formula  symmetry  system  method  remark  energy of substitution [eV]
Cd2GeAs4  Pnma  Cu substituting for Cd, 1 in 8  PBEsol  -  0.53
VPt3  Pm-3m  Cr substituting for Pt, 1 in 24  r2SCAN  -  0.37
Pd3AuBi6Sb2  R-3  Ag substituting for Au, 1 in 4  AM05  doubtful: it includes the strain energy of another functional's geometry  0.54
Pd-Au-Ag-Sn compound Pd3Au2AgSn6  C2/m  point defect Cd_Sn (next to 2 Ag, 1 Au and 3 Pd), substituted fraction x = 1/18  MS-B86bl  doubtful: it includes the strain energy of another functional's geometry  0.43
silver copper selenide AgCu8Se6  R-3  point defect Te_Se, substituted fraction x = 1/12  PBEsol  doubtful: the cells may differ in a second way, such as a distortion that only some of them made, so their differences needn't come from the stated change  0.17
SnSb2Te4  R-3m  I substituting for Te (3-fold site), 1 in 16  rVV10  -  -0.18
wolframite InNbO4  -  point defect Na_In, substituted fraction x = 1/4  HSE06  doubtful: it includes the strain energy of another functional's geometry  5.05
TaGe2  P3212  Ga substituting for Ge, 1 in 18  PBEsol  -  -0.12